Relaxed structures from a DFT study of these cases:
- tris(tert-butoxy)(hydroxy)silane adsorbed on a full inhibitor layer of (dimethylamino)trimethylsilane (bound by SiMe3(NMe2) → SiC5H14N* + ½ H2; 1.9 per nm²) on bare Ru(0001)
- the reaction Si(OH)(OtBu)3 → C12H27O4Si* + H* (by O-H scission; Si(OH)(OtBu)3 = tris(tert-butoxy)(hydroxy)silane) at a full inhibitor layer of (dimethylamino)trimethylsilane (bound by SiMe3(NMe2) → SiC5H14N* + ½ H2; 1.9 per nm²) on bare Ru(0001)
- the reaction [C5H14NSi]* + Si(OH)(OtBu)3 → OH* + [C5H14NSi]Si(OtBu)3* (Si(OH)(OtBu)3 = tris(tert-butoxy)(hydroxy)silane) at a full inhibitor layer of (dimethylamino)trimethylsilane (bound by SiMe3(NMe2) → SiC5H14N* + ½ H2; 1.9 per nm²) on bare Ru(0001)
- the reaction Si(OH)(OtBu)3 → Si(OH)(OtBu)2* + OtBu* (Si(OH)(OtBu)3 = tris(tert-butoxy)(hydroxy)silane) at a full inhibitor layer of (dimethylamino)trimethylsilane (bound by SiMe3(NMe2) → SiC5H14N* + ½ H2; 1.9 per nm²) on bare Ru(0001)
- tris(tert-butoxy)(hydroxy)silane adsorbed on a full inhibitor layer of (dimethylamino)trimethylsilane (bound by SiMe3(NMe2) → SiC5H14N* + ½ H2; 1.9 per nm²), less one molecule per cell, on bare Ru(0001)
- the reaction Si(OH)(OtBu)3 → C12H27O4Si* + H* (by O-H scission; Si(OH)(OtBu)3 = tris(tert-butoxy)(hydroxy)silane) at a full inhibitor layer of (dimethylamino)trimethylsilane (bound by SiMe3(NMe2) → SiC5H14N* + ½ H2; 1.9 per nm²), less one molecule per cell, on bare Ru(0001)

They can include metastable forms and reference structures, such as a clean host or a free molecule. Learned potentials proposed many of the starting structures, and made any amorphous part.

A slab (C22H56N2O4Ru100Si3), relaxed in r2SCAN+rVV10 with the first 50 atoms held:
187
Lattice="13.485 0 0 -6.7425 11.6784 0 0 0 27.5" pbc="T T F"
Ru 0 1.557 6
Ru 2.697 1.557 6
Ru 5.394 1.557 6
Ru 8.091 1.557 6
Ru 10.788 1.557 6
Ru -1.349 3.893 6
Ru 1.348 3.893 6
Ru 4.045 3.893 6
Ru 6.742 3.893 6
Ru 9.439 3.893 6
Ru -2.697 6.229 6
Ru 0 6.229 6
Ru 2.697 6.229 6
Ru 5.394 6.229 6
Ru 8.091 6.229 6
Ru -4.046 8.564 6
Ru -1.349 8.564 6
Ru 1.348 8.564 6
Ru 4.045 8.564 6
Ru 6.742 8.564 6
Ru -5.394 10.9 6
Ru -2.697 10.9 6
Ru 0 10.9 6
Ru 2.697 10.9 6
Ru 5.394 10.9 6
Ru 1.348 0.779 8.126
Ru 4.045 0.779 8.126
Ru 6.742 0.779 8.126
Ru 9.439 0.779 8.126
Ru 12.136 0.779 8.126
Ru 0 3.114 8.126
Ru 2.697 3.114 8.126
Ru 5.394 3.114 8.126
Ru 8.091 3.114 8.126
Ru 10.788 3.114 8.126
Ru -1.349 5.45 8.126
Ru 1.348 5.45 8.126
Ru 4.045 5.45 8.126
Ru 6.742 5.45 8.126
Ru 9.439 5.45 8.126
Ru -2.697 7.786 8.126
Ru 0 7.786 8.126
Ru 2.697 7.786 8.126
Ru 5.394 7.786 8.126
Ru 8.091 7.786 8.126
Ru -4.046 10.121 8.126
Ru -1.349 10.121 8.126
Ru 1.348 10.121 8.126
Ru 4.045 10.121 8.126
Ru 6.742 10.121 8.126
Ru -0.001 1.567 10.246
Ru 5.397 1.563 10.247
Ru 8.089 1.562 10.247
Ru 4.052 3.899 10.246
Ru 8.088 6.23 10.249
Ru -1.347 8.563 10.241
Ru 4.041 8.565 10.245
Ru 2.692 1.562 10.254
Ru 10.781 1.558 10.256
Ru -1.343 3.893 10.26
Ru 1.344 3.892 10.267
Ru 6.741 3.896 10.253
Ru 9.44 3.895 10.252
Ru -2.7 6.227 10.259
Ru 0.002 6.22 10.256
Ru 2.693 6.229 10.254
Ru 5.394 6.228 10.254
Ru -4.046 8.56 10.254
Ru 1.348 8.574 10.264
Ru 6.741 8.563 10.255
Ru -5.397 10.91 10.256
Ru -2.685 10.89 10.251
Ru 0.007 10.89 10.252
Ru 2.69 10.891 10.255
Ru 5.388 10.896 10.256
Ru 1.336 0.739 12.318
Ru 4.061 0.779 12.274
Ru 6.736 0.826 12.278
Ru 9.459 0.797 12.292
Ru 12.105 0.759 12.277
Ru 2.727 3.134 12.329
Ru 5.424 3.124 12.295
Ru 8.09 3.119 12.306
Ru 10.754 3.129 12.294
Ru -1.376 5.459 12.291
Ru 1.362 5.476 12.288
Ru 4.058 5.476 12.298
Ru 6.737 5.454 12.306
Ru 9.44 5.46 12.308
Ru -2.711 7.755 12.295
Ru -0.005 7.763 12.313
Ru 2.719 7.755 12.296
Ru 5.387 7.781 12.309
Ru 8.089 7.775 12.305
Ru -4.064 10.103 12.288
Ru -1.38 10.142 12.337
Ru 4.072 10.12 12.298
Ru 6.736 10.09 12.301
Ru -0.017 3.106 12.39
Ru 1.352 10.143 12.391
H 2.971 3.71 14.222
C 1.32 0.346 14.414
H 0.281 7.342 14.397
C -1.655 10.458 14.433
H 9.209 0.437 14.617
N -0.066 3.023 14.67
H 11.298 3.02 14.734
H 4.246 6.662 14.723
N 1.36 10.304 14.657
H -6.265 11.4 14.738
H -4.504 11.51 14.74
H -1.751 11.517 14.722
H 7.444 0.651 14.756
H 12.043 1.408 14.82
H -2.56 9.942 14.793
H 3.437 9.935 14.803
H 3.742 2.241 14.916
H 0.948 4.879 14.881
H -0.824 4.982 14.867
H 2.43 8.484 14.946
C 2.901 2.928 15.032
H 7.544 3.767 14.952
H 8.131 8.591 14.982
C 8.288 0.028 15.071
C -1.341 2.449 15.146
C 0.029 4.391 15.221
C 2.496 9.54 15.211
Si 1.312 1.984 15.253
H -1.221 7.442 15.335
C -0.199 7.826 15.275
Si -0.227 9.691 15.314
H 5.772 9.266 15.417
O 4.084 6.721 15.685
H 5.865 2.162 15.761
H 3.134 3.555 15.899
C 7.825 4.004 15.985
H 8.188 5.033 16.005
H 0.368 7.443 16.131
C 8.354 8.62 16.055
H 8.398 0.104 16.162
H -1.404 2.491 16.243
H 8.635 3.332 16.285
H 0.012 4.38 16.32
H -4.379 7.854 16.265
H -4.717 9.602 16.295
H 2.537 9.634 16.305
O 5.546 4.671 16.418
O 6.69 7.015 16.533
C 5.996 9.344 16.486
Si 5.269 6.248 16.699
H 6.319 10.365 16.701
C 6.09 2.407 16.803
C 6.616 3.832 16.897
C 7.094 8.357 16.866
C 1.09 1.759 17.11
H 5.083 9.144 17.052
C -0.285 10.139 17.141
H 6.84 1.706 17.175
H 2.553 5.216 17.214
H -0.462 11.203 17.308
H 0.24 1.12 17.361
H 5.18 2.293 17.396
H 2.44 7.675 17.438
H 1.989 1.261 17.488
H -1.127 9.599 17.587
H 0.99 2.699 17.658
H 0.614 9.845 17.691
O 4.729 6.555 18.207
C 6.966 4.174 18.341
C 2.765 5.106 18.279
H 3.403 4.231 18.422
H 7.33 5.2 18.419
C 7.399 8.42 18.359
C 2.584 7.587 18.515
H 8.179 7.698 18.61
H 7.753 9.417 18.63
H 7.747 3.503 18.705
H 1.821 4.937 18.804
C 3.442 6.363 18.815
H 6.507 8.186 18.941
H 3.078 8.492 18.878
H 6.09 4.07 18.985
H 1.608 7.506 18.999
C 3.704 6.236 20.309
H 4.326 5.363 20.511
H 4.229 7.122 20.672
H 2.767 6.134 20.86

A slab (C22H56N2O4Ru100Si3), relaxed in r2SCAN+rVV10 with the first 50 atoms held:
187
Lattice="13.485 0 0 -6.7425 11.6784 0 0 0 27.5" pbc="T T F"
Ru 0 1.557 6
Ru 2.697 1.557 6
Ru 5.394 1.557 6
Ru 8.091 1.557 6
Ru 10.788 1.557 6
Ru -1.349 3.893 6
Ru 1.348 3.893 6
Ru 4.045 3.893 6
Ru 6.742 3.893 6
Ru 9.439 3.893 6
Ru -2.697 6.229 6
Ru 0 6.229 6
Ru 2.697 6.229 6
Ru 5.394 6.229 6
Ru 8.091 6.229 6
Ru -4.046 8.564 6
Ru -1.349 8.564 6
Ru 1.348 8.564 6
Ru 4.045 8.564 6
Ru 6.742 8.564 6
Ru -5.394 10.9 6
Ru -2.697 10.9 6
Ru 0 10.9 6
Ru 2.697 10.9 6
Ru 5.394 10.9 6
Ru 1.348 0.779 8.126
Ru 4.045 0.779 8.126
Ru 6.742 0.779 8.126
Ru 9.439 0.779 8.126
Ru 12.136 0.779 8.126
Ru 0 3.114 8.126
Ru 2.697 3.114 8.126
Ru 5.394 3.114 8.126
Ru 8.091 3.114 8.126
Ru 10.788 3.114 8.126
Ru -1.349 5.45 8.126
Ru 1.348 5.45 8.126
Ru 4.045 5.45 8.126
Ru 6.742 5.45 8.126
Ru 9.439 5.45 8.126
Ru -2.697 7.786 8.126
Ru 0 7.786 8.126
Ru 2.697 7.786 8.126
Ru 5.394 7.786 8.126
Ru 8.091 7.786 8.126
Ru -4.046 10.121 8.126
Ru -1.349 10.121 8.126
Ru 1.348 10.121 8.126
Ru 4.045 10.121 8.126
Ru 6.742 10.121 8.126
Ru 2.699 1.558 10.227
Ru 4.049 3.892 10.244
Ru 6.745 3.894 10.248
Ru -2.695 6.218 10.247
Ru -4.052 8.576 10.24
Ru 4.047 8.562 10.243
Ru -5.399 10.913 10.212
Ru -2.696 10.901 10.229
Ru 0 10.894 10.238
Ru 2.7 10.892 10.246
Ru 5.401 1.546 10.262
Ru 0.003 1.574 10.25
Ru 8.086 1.555 10.259
Ru 10.78 1.561 10.257
Ru -1.335 3.889 10.268
Ru 1.351 3.885 10.261
Ru 9.438 3.892 10.258
Ru -0.002 6.224 10.257
Ru 2.7 6.226 10.254
Ru 5.394 6.223 10.252
Ru 8.092 6.226 10.251
Ru -1.337 8.571 10.256
Ru 1.336 8.571 10.264
Ru 6.747 8.563 10.256
Ru 5.385 10.888 10.252
Ru 1.315 0.744 12.319
Ru 4.052 0.811 12.299
Ru 6.704 0.8 12.303
Ru 9.453 0.8 12.293
Ru 12.144 0.751 12.301
Ru 2.742 3.096 12.285
Ru 5.398 3.101 12.305
Ru 8.087 3.112 12.306
Ru 10.76 3.131 12.297
Ru 1.373 5.449 12.291
Ru 4.044 5.441 12.3
Ru 9.44 5.436 12.297
Ru -1.366 5.45 12.289
Ru 6.744 5.451 12.308
Ru 0.032 7.736 12.341
Ru -2.73 7.772 12.324
Ru 2.722 7.753 12.287
Ru 5.4 7.769 12.303
Ru 8.051 7.755 12.302
Ru -3.989 10.096 12.321
Ru 4.07 10.087 12.284
Ru 6.768 10.111 12.306
Ru 0.025 3.14 12.405
Ru 1.399 10.149 12.372
Ru -1.355 10.094 12.523
C -2.822 9.391 13.83
C 0.103 0.234 14.046
H -2.784 8.234 14.109
H 12.461 0.465 14.186
H 0.224 7.209 14.498
H 6.935 10.89 14.473
H 9.469 0.315 14.619
H 4.501 6.516 14.638
Si -0.256 9.751 14.603
N 1.516 10.254 14.558
N 0.066 3.099 14.712
H 7.715 0.615 14.768
H 3.168 2.187 14.821
H -1.714 4.234 14.828
H 2.407 8.334 14.784
H -3.057 9.776 14.825
H 11.517 2.484 14.883
H 7.918 3.791 14.916
H 1.908 4.155 14.926
H 0.452 5.162 14.906
H 3.527 9.703 14.856
C 1.777 11.609 15.046
H 8.088 8.709 15.146
C 2.522 9.361 15.14
C -1.313 3.293 15.221
C -0.176 7.958 15.211
Si 0.762 1.504 15.255
C 0.872 4.216 15.259
H 5.624 9.077 15.431
H 3.001 0.569 15.471
C 2.603 1.588 15.542
H -1.174 7.616 15.488
O 4.276 6.567 15.587
H 6.189 2.169 15.661
H 5.479 0.01 15.874
C 8.157 4.032 15.958
H 8.471 5.078 15.995
H 0.472 7.891 16.09
C -0.937 10.675 16.107
H 1.885 11.614 16.139
C 8.23 8.826 16.225
H 2.455 9.36 16.237
H -1.327 3.339 16.317
H 8.986 3.395 16.278
O 5.852 4.608 16.318
H 0.84 4.219 16.358
H -5.011 9.873 16.432
H 2.812 1.966 16.548
H -4.41 8.203 16.529
C 5.776 9.221 16.505
H -1.793 10.129 16.512
O 6.779 7.018 16.647
C 6.441 2.372 16.706
Si 5.418 6.13 16.663
H 5.938 10.283 16.698
C 6.93 3.805 16.832
H -0.186 10.729 16.901
H 12.469 0.962 16.975
C 0.055 1.171 16.968
H 7.206 1.667 17.034
H 2.33 6.719 17.013
C 6.973 8.406 16.973
H 4.869 8.912 17.029
H 3.211 4.339 17.116
H 5.545 2.219 17.311
H 0.569 0.307 17.399
H 0.242 2.016 17.639
O 4.742 6.32 18.137
C 2.372 6.776 18.101
C 3.221 4.422 18.204
C 7.231 4.149 18.287
H 7.558 5.186 18.382
H 2.575 7.811 18.389
H 1.401 6.489 18.513
C 7.169 8.531 18.479
H 4.003 3.764 18.588
H 2.259 4.076 18.591
C 3.472 5.863 18.634
H 8.027 3.501 18.662
H 8.025 7.932 18.797
H 7.354 9.572 18.755
H 6.348 4.006 18.912
H 6.282 8.177 19.006
C 3.565 5.961 20.15
H 3.772 6.991 20.446
H 4.373 5.328 20.519
H 2.63 5.645 20.617

A slab (C10H28N2Ru100Si2), relaxed in r2SCAN+rVV10 with the first 50 atoms held:
142
Lattice="13.485 0 0 -6.7425 11.6784 0 0 0 25" pbc="T T F"
Ru 0 1.557 6
Ru 2.697 1.557 6
Ru 5.394 1.557 6
Ru 8.091 1.557 6
Ru 10.788 1.557 6
Ru -1.349 3.893 6
Ru 1.348 3.893 6
Ru 4.045 3.893 6
Ru 6.742 3.893 6
Ru 9.439 3.893 6
Ru -2.697 6.229 6
Ru 0 6.229 6
Ru 2.697 6.229 6
Ru 5.394 6.229 6
Ru 8.091 6.229 6
Ru -4.046 8.564 6
Ru -1.349 8.564 6
Ru 1.348 8.564 6
Ru 4.045 8.564 6
Ru 6.742 8.564 6
Ru -5.394 10.9 6
Ru -2.697 10.9 6
Ru 0 10.9 6
Ru 2.697 10.9 6
Ru 5.394 10.9 6
Ru 1.348 0.779 8.126
Ru 4.045 0.779 8.126
Ru 6.742 0.779 8.126
Ru 9.439 0.779 8.126
Ru 12.136 0.779 8.126
Ru 0 3.114 8.126
Ru 2.697 3.114 8.126
Ru 5.394 3.114 8.126
Ru 8.091 3.114 8.126
Ru 10.788 3.114 8.126
Ru -1.349 5.45 8.126
Ru 1.348 5.45 8.126
Ru 4.045 5.45 8.126
Ru 6.742 5.45 8.126
Ru 9.439 5.45 8.126
Ru -2.697 7.786 8.126
Ru 0 7.786 8.126
Ru 2.697 7.786 8.126
Ru 5.394 7.786 8.126
Ru 8.091 7.786 8.126
Ru -4.046 10.121 8.126
Ru -1.349 10.121 8.126
Ru 1.348 10.121 8.126
Ru 4.045 10.121 8.126
Ru 6.742 10.121 8.126
Ru 2.694 1.565 10.24
Ru 5.395 1.568 10.245
Ru 8.094 1.559 10.246
Ru 6.741 3.894 10.247
Ru -0.002 6.227 10.25
Ru -1.346 8.559 10.225
Ru 4.046 8.566 10.248
Ru -2.697 10.888 10.249
Ru 0.008 10.888 10.25
Ru 5.385 10.892 10.245
Ru 0.006 1.568 10.253
Ru 10.776 1.561 10.253
Ru -1.341 3.888 10.26
Ru 1.347 3.887 10.263
Ru 4.045 3.894 10.256
Ru 9.438 3.897 10.261
Ru -2.699 6.226 10.252
Ru 2.696 6.228 10.257
Ru 5.394 6.231 10.252
Ru 8.092 6.23 10.252
Ru -4.049 8.565 10.251
Ru 1.341 8.571 10.261
Ru 6.741 8.558 10.259
Ru -5.385 10.909 10.257
Ru 2.688 10.895 10.257
Ru 12.126 0.749 12.294
Ru 1.3 0.761 12.338
Ru 4.039 0.768 12.3
Ru 6.719 0.798 12.299
Ru 9.441 0.803 12.295
Ru 2.723 3.121 12.295
Ru 8.098 3.127 12.303
Ru 10.75 3.125 12.298
Ru 5.382 3.153 12.301
Ru 4.046 5.449 12.306
Ru 6.743 5.441 12.305
Ru -1.362 5.48 12.291
Ru 1.356 5.471 12.295
Ru 9.439 5.457 12.304
Ru -2.706 7.786 12.298
Ru -0.019 7.762 12.291
Ru 2.712 7.766 12.294
Ru 5.387 7.778 12.307
Ru 8.098 7.782 12.305
Ru -4.044 10.081 12.301
Ru 4.045 10.091 12.287
Ru 6.76 10.11 12.318
Ru -1.354 10.166 12.331
Ru 0.009 3.146 12.407
Ru 1.376 10.097 12.413
C 0.05 0.233 14.038
C -1.178 11.503 14.031
H 12.397 0.455 14.156
H 6.331 0.684 14.175
H 4.646 0.269 14.472
H 6.868 10.888 14.474
N 0.001 3.116 14.725
N 1.335 10.122 14.728
H 11.424 2.587 14.843
H -1.731 4.327 14.81
H -1 7.91 14.815
H 3.198 11.105 14.833
H 8.546 0.519 14.864
H 3.053 2.033 14.934
H 1.873 4.104 14.946
H 0.458 5.168 14.908
H 1.358 8.006 14.936
H 2.948 8.779 14.965
C -1.381 3.366 15.202
C 2.181 11.234 15.22
Si 0.618 1.496 15.292
C 0.839 4.207 15.275
C 1.908 8.877 15.293
Si -0.399 10.322 15.258
C -1.2 8.669 15.577
H -2.286 8.807 15.59
C 2.433 1.567 15.705
H 2.78 0.535 15.824
H -1.421 3.399 16.298
H 2.22 11.245 16.317
H 0.802 4.215 16.374
H 1.889 8.9 16.392
H -0.893 8.283 16.555
H 2.592 2.086 16.654
H 12.174 0.933 16.802
H 6.693 0.545 16.871
C -0.237 1.09 16.916
C -0.396 11.189 16.926
H 0.193 0.161 17.301
H -1.424 11.207 17.3
H -0.084 1.858 17.679
H 0.207 10.663 17.672

A slab (C22H56N2O4Ru100Si3), relaxed in r2SCAN+rVV10 with the first 50 atoms held:
187
Lattice="13.485 0 0 -6.7425 11.6784 0 0 0 27.5" pbc="T T F"
Ru 0 1.557 6
Ru 2.697 1.557 6
Ru 5.394 1.557 6
Ru 8.091 1.557 6
Ru 10.788 1.557 6
Ru -1.349 3.893 6
Ru 1.348 3.893 6
Ru 4.045 3.893 6
Ru 6.742 3.893 6
Ru 9.439 3.893 6
Ru -2.697 6.229 6
Ru 0 6.229 6
Ru 2.697 6.229 6
Ru 5.394 6.229 6
Ru 8.091 6.229 6
Ru -4.046 8.564 6
Ru -1.349 8.564 6
Ru 1.348 8.564 6
Ru 4.045 8.564 6
Ru 6.742 8.564 6
Ru -5.394 10.9 6
Ru -2.697 10.9 6
Ru 0 10.9 6
Ru 2.697 10.9 6
Ru 5.394 10.9 6
Ru 1.348 0.779 8.126
Ru 4.045 0.779 8.126
Ru 6.742 0.779 8.126
Ru 9.439 0.779 8.126
Ru 12.136 0.779 8.126
Ru 0 3.114 8.126
Ru 2.697 3.114 8.126
Ru 5.394 3.114 8.126
Ru 8.091 3.114 8.126
Ru 10.788 3.114 8.126
Ru -1.349 5.45 8.126
Ru 1.348 5.45 8.126
Ru 4.045 5.45 8.126
Ru 6.742 5.45 8.126
Ru 9.439 5.45 8.126
Ru -2.697 7.786 8.126
Ru 0 7.786 8.126
Ru 2.697 7.786 8.126
Ru 5.394 7.786 8.126
Ru 8.091 7.786 8.126
Ru -4.046 10.121 8.126
Ru -1.349 10.121 8.126
Ru 1.348 10.121 8.126
Ru 4.045 10.121 8.126
Ru 6.742 10.121 8.126
Ru 0 1.567 10.244
Ru 2.694 1.565 10.246
Ru 8.088 1.564 10.246
Ru 4.047 3.894 10.245
Ru -0.003 6.218 10.247
Ru -2.69 10.891 10.249
Ru 2.691 10.893 10.245
Ru 5.392 1.562 10.258
Ru 10.783 1.558 10.251
Ru -1.341 3.894 10.258
Ru 1.343 3.888 10.263
Ru 6.745 3.907 10.253
Ru 9.44 3.897 10.253
Ru -2.698 6.224 10.261
Ru 2.692 6.223 10.266
Ru 5.404 6.227 10.257
Ru 8.083 6.228 10.257
Ru -4.05 8.563 10.262
Ru -1.348 8.564 10.251
Ru 1.338 8.575 10.253
Ru 4.045 8.563 10.251
Ru 6.747 8.565 10.257
Ru -5.395 10.913 10.256
Ru 0.004 10.888 10.251
Ru 5.39 10.897 10.253
Ru 1.334 0.745 12.319
Ru 4.052 0.79 12.278
Ru 6.73 0.815 12.27
Ru 9.461 0.803 12.281
Ru 12.102 0.761 12.269
Ru 2.719 3.121 12.316
Ru 5.406 3.084 12.291
Ru 8.099 3.096 12.292
Ru 10.76 3.128 12.291
Ru -1.375 5.447 12.287
Ru 1.349 5.45 12.29
Ru 4.007 5.455 12.307
Ru 9.454 5.456 12.305
Ru -2.712 7.761 12.293
Ru -0.009 7.754 12.314
Ru 2.698 7.767 12.294
Ru 5.387 7.82 12.316
Ru 8.096 7.785 12.307
Ru -4.068 10.105 12.292
Ru 4.077 10.132 12.295
Ru 6.742 10.104 12.307
Ru -0.012 3.098 12.394
Ru 6.731 5.436 12.361
Ru -1.372 10.141 12.352
Ru 1.368 10.147 12.372
H 4.03 7.038 13.373
O 6.399 5.167 14.334
H -0.479 7.316 14.33
C 1.229 0.252 14.387
H 9.116 0.6 14.531
H 3.017 3.465 14.497
C -1.525 10.373 14.486
H 7.333 0.651 14.635
N 1.445 10.374 14.605
N -0.1 2.987 14.68
H 11.268 3.129 14.673
H -6.36 11.287 14.675
H -4.6 11.421 14.734
H 11.899 1.47 14.812
H -2.835 7.546 14.841
H 3.549 10.305 14.764
H -1.607 11.43 14.782
H 1.016 4.783 14.89
H -0.748 4.979 14.895
H 2.755 8.735 14.926
H -2.431 9.875 14.852
C 8.226 0.114 14.974
H 8.471 3.336 15.007
H 1.173 7.445 14.999
H -4.808 9.085 14.971
C -1.425 2.509 15.123
C 0.141 7.768 15.139
C 0.076 4.344 15.238
C 2.668 9.789 15.176
Si 1.183 1.851 15.305
H 3.631 2.032 15.324
C 2.811 2.756 15.323
Si -0.058 9.617 15.3
H 6.07 2.723 15.373
O 8.342 6.549 15.42
H 3.497 6.942 15.5
Si 6.897 5.826 15.705
C -2.966 7.299 15.904
H -2.624 6.271 16.046
H -0.236 7.274 16.039
C -4.914 8.857 16.038
H 8.313 0.226 16.064
C 8.692 3.211 16.075
H 9.153 2.233 16.22
H 11.961 2.579 16.215
H 2.892 3.356 16.236
H 3.838 5.37 16.197
H 0.07 4.327 16.338
C 9.061 7.438 16.293
H 7.516 8.949 16.298
H 2.678 9.915 16.265
C 6.272 2.518 16.429
H 9.419 3.976 16.354
C 3.633 6.415 16.443
O 5.961 6.987 16.366
H -2.348 7.97 16.503
H 6.464 1.451 16.555
H -4.335 9.584 16.614
H 4.643 9.06 16.65
C 7.437 3.366 16.926
O 7.012 4.726 16.91
H 5.38 2.77 17.006
H 2.709 6.464 17.026
C 0.77 1.506 17.11
H -0.096 0.851 17.223
C 4.81 6.994 17.217
C -0.036 9.97 17.154
H -0.112 11.031 17.4
H 1.626 0.984 17.548
C 4.614 8.465 17.562
H -0.909 9.481 17.598
H 0.602 2.407 17.707
H 0.846 9.564 17.657
C 8.897 7.067 17.766
H 9.223 6.042 17.947
H 7.859 7.16 18.08
H 3.668 8.631 18.082
H 5.428 8.802 18.209
H 5.094 5.133 18.309
C 7.746 3.037 18.383
H -3.98 7.74 18.376
H 8.043 1.991 18.49
C 5.017 6.2 18.506
H 8.556 3.669 18.751
H 6.864 3.215 19.001
H 5.926 6.517 19.018
H 4.168 6.379 19.17

A slab (C22H56N2O4Ru100Si3), relaxed in r2SCAN+rVV10 with the first 50 atoms held:
187
Lattice="13.485 0 0 -6.7425 11.6784 0 0 0 27.5" pbc="T T F"
Ru 0 1.557 6
Ru 2.697 1.557 6
Ru 5.394 1.557 6
Ru 8.091 1.557 6
Ru 10.788 1.557 6
Ru -1.349 3.893 6
Ru 1.348 3.893 6
Ru 4.045 3.893 6
Ru 6.742 3.893 6
Ru 9.439 3.893 6
Ru -2.697 6.229 6
Ru 0 6.229 6
Ru 2.697 6.229 6
Ru 5.394 6.229 6
Ru 8.091 6.229 6
Ru -4.046 8.564 6
Ru -1.349 8.564 6
Ru 1.348 8.564 6
Ru 4.045 8.564 6
Ru 6.742 8.564 6
Ru -5.394 10.9 6
Ru -2.697 10.9 6
Ru 0 10.9 6
Ru 2.697 10.9 6
Ru 5.394 10.9 6
Ru 1.348 0.779 8.126
Ru 4.045 0.779 8.126
Ru 6.742 0.779 8.126
Ru 9.439 0.779 8.126
Ru 12.136 0.779 8.126
Ru 0 3.114 8.126
Ru 2.697 3.114 8.126
Ru 5.394 3.114 8.126
Ru 8.091 3.114 8.126
Ru 10.788 3.114 8.126
Ru -1.349 5.45 8.126
Ru 1.348 5.45 8.126
Ru 4.045 5.45 8.126
Ru 6.742 5.45 8.126
Ru 9.439 5.45 8.126
Ru -2.697 7.786 8.126
Ru 0 7.786 8.126
Ru 2.697 7.786 8.126
Ru 5.394 7.786 8.126
Ru 8.091 7.786 8.126
Ru -4.046 10.121 8.126
Ru -1.349 10.121 8.126
Ru 1.348 10.121 8.126
Ru 4.045 10.121 8.126
Ru 6.742 10.121 8.126
Ru 0.001 1.562 10.234
Ru 2.686 1.566 10.241
Ru 4.046 3.888 10.248
Ru 6.732 3.9 10.248
Ru -0.004 6.223 10.241
Ru -4.048 8.544 10.213
Ru -1.352 8.578 10.239
Ru 1.351 8.571 10.237
Ru 4.047 8.564 10.248
Ru -5.4 10.901 10.233
Ru -2.702 10.895 10.228
Ru 0.01 10.906 10.245
Ru 2.695 10.898 10.25
Ru 5.406 1.566 10.261
Ru 8.093 1.565 10.266
Ru 10.784 1.556 10.266
Ru -1.343 3.902 10.256
Ru 1.347 3.875 10.251
Ru 9.442 3.897 10.261
Ru -2.701 6.224 10.282
Ru 2.701 6.23 10.264
Ru 5.392 6.231 10.26
Ru 8.085 6.23 10.25
Ru 6.752 8.564 10.253
Ru 5.4 10.908 10.258
Ru 12.127 0.748 12.292
Ru 4.049 0.771 12.32
Ru 6.731 0.8 12.291
Ru 9.47 0.797 12.286
Ru 5.369 3.107 12.3
Ru 8.075 3.135 12.329
Ru 10.78 3.104 12.296
Ru 2.719 3.154 12.303
Ru 1.361 5.445 12.284
Ru 4.032 5.432 12.319
Ru 6.769 5.443 12.318
Ru -1.346 5.482 12.286
Ru 9.406 5.456 12.337
Ru -2.652 7.807 12.325
Ru 0.01 7.752 12.27
Ru 2.697 7.769 12.299
Ru 5.418 7.818 12.317
Ru 8.101 7.834 12.302
Ru -1.332 10.077 12.304
Ru 4.077 10.142 12.295
Ru 6.704 10.101 12.308
Ru -4.09 10.171 12.308
Ru -0.044 3.138 12.391
Ru 1.364 10.117 12.366
Ru 1.377 0.792 12.499
H 4.039 7.024 13.343
C -4.062 11.537 13.814
O 7.967 4.802 14.03
H 3.646 0.503 14.097
C -1.489 9.211 14.252
H -1.969 8.208 14.375
H 8.58 0.639 14.52
H 6.823 0.293 14.593
N -0.202 3.166 14.584
N 1.34 10.261 14.621
Si 0.839 1.643 14.652
H 11.446 2.118 14.713
H -2.206 9.913 14.691
H -2.175 3.892 14.8
H 1.369 4.568 14.816
H -0.275 5.241 14.827
H 3.421 10.582 14.792
H -4.277 11.143 14.812
H 1.273 7.091 14.957
H 2.919 8.89 14.963
C 1.073 11.662 14.961
C -1.567 3.025 15.099
H -4.091 8.914 15.149
H 3.033 2.751 15.248
C 0.344 4.398 15.155
H 3.391 5.829 15.174
H -2.806 6.566 15.235
H 5.005 7.848 15.19
C 2.652 9.916 15.207
H 12.366 0.164 15.27
Si 0.014 9.229 15.333
H 6.762 2.457 15.532
Si 7.565 5.346 15.524
O 5.94 5.421 15.578
C -0.153 0.423 15.708
C 2.271 2.169 15.775
H 9.337 2.286 15.778
O 8.15 6.834 15.8
C 0.768 7.593 15.785
H -6.331 11.167 15.777
H 7.834 0.134 16.043
H 2.762 1.28 16.177
H -1.557 2.976 16.195
C 3.679 5.6 16.202
H -0.015 6.932 16.161
C 5.164 7.627 16.248
C -4.206 8.825 16.23
H 0.334 4.365 16.255
H 3.664 4.517 16.329
C -2.983 6.607 16.314
H 2.643 10.045 16.301
C 5.073 6.125 16.496
H 6.145 8.012 16.524
H -5.144 9.313 16.508
C 6.692 2.519 16.623
H 1.912 2.756 16.625
C 9.209 7.356 16.615
H 1.49 7.741 16.592
H -0.312 0.802 16.724
O 8.184 4.437 16.727
H -3.049 5.582 16.686
H -3.382 9.334 16.734
H -2.136 7.1 16.798
H 4.402 8.144 16.837
C 9.207 2.317 16.862
H 5.828 3.139 16.862
H 2.949 6.04 16.883
H -1.054 10.928 16.853
H 6.514 1.519 17.022
C -0.469 10.014 16.976
H 9.166 1.297 17.249
C 7.961 3.111 17.222
H 10.073 2.813 17.301
H -1.093 9.298 17.519
H 0.39 10.238 17.616
C 5.426 5.812 17.947
C 8.868 7.232 18.097
H 5.242 4.761 18.172
H 6.469 6.04 18.162
H 7.943 7.765 18.323
H 8.761 6.187 18.384
H 4.8 6.412 18.61
C 7.849 3.207 18.741
H -3.817 7.678 18.694
H 6.982 3.795 19.035
H 7.754 2.209 19.175
H 8.744 3.678 19.152
